## α-quartz SiO2(0001) with 9.7 geminal silanols per nm², band of the rock of CH3 bonded to Si (the 3rd highest in wavenumber of 3 such; one mode per cell) at the reacting site after the step O-H* + SiMe3(NMe2) → O-SiMe3* + HNMe2, supercell cross-section 1.4 nm²
GGA-PBEsol results
remark: such values missed their lab check in r2SCAN+rVV10; the product may have lower forms
harmonic vibrational wavenumber ν̃: 643 1/cm